DFT results

Al5GaNP3As2 (#6) was studied in PBE0 (remark: doubtful: it includes the strain energy of another functional's geometry), where its ΔE_mix vs. Pm Ga6NP3As2 and Pm Al6NP3As2 equals 16.41 meV per atom.